First-principles data

Within GGA-PBE, Mo_Hf in D023 Al3Hf (1/10 substitution) (remark: doubtful: it includes the strain energy of another functional's geometry) is found to have a substitution energy of 1.0 eV.
Ag2Al3Co2 (space group Cm) was studied in SevenNet-l3i5 (machine-learned potential), where its formation energy equals -0.2 eV/atom.